Simulation summary

Sc₂Hf₂Zr [R3̄m] was studied in r2SCAN, where its enthalpy of formation equals 0.07 eV atom⁻¹.